DFT results

RuSi in Pm-3m, interstitial Br, under 1 bar of Br2, if no compound forms by PBEsol on rescaled r2SCAN geometries (remark: not checked against measurements; the small cell strains the interstitial, raising its energy) -> log10 of the bromine solubility (atoms per host atom) at 100 °C -143.8, log10 of the bromine solubility (atoms per host atom) at 400 °C -81.3, log10 of the bromine solubility (atoms per host atom) at 800 °C -52.3
Al in Fm-3m, No. 225, Br interstitial (Brᵢ), Br₂ partial pressure of 1 bar, provided no compound precipitates by r2SCAN+rVV10 on rescaled r2SCAN geometries (remark: not checked against measurements; the small cell strains the interstitial, raising its energy) -> log10 of the bromine solubility (atoms per host atom) at 100 °C -68.6, log10 of the bromine solubility (atoms per host atom) at 400 °C -40.0, log10 of the bromine solubility (atoms per host atom) at 800 °C -26.7